First-principles data

* amorphous InGaZnO4 (cooled at 3 K/ps), O atom (bonded to 1 In and 2 Ga; 3.09 Å from the defect) at interstitial H (charge -1; as a hydroxyl; nearest metals Ga at 2.4 Å, Ga at 2.5 Å, Zn at 2.5 Å, Ga at 2.6 Å and In at 2.7 Å): r²SCAN (remark: not checked against measurements; a learned potential made the glass; metals trap two of the electrons, and in HSE06 such forms are almost never as stable as charge +1; includes a lasting rearrangement of the glass; without the cell's charged background, about 0.2 eV higher per unit of positive charge; with the core hole its sign may differ) initial-state O 1s binding-energy shift (relative to its element's mean in the defect-free film) -0.35 eV, initial-state O 1s binding-energy shift (relative to the same atom without the defect) -0.10 eV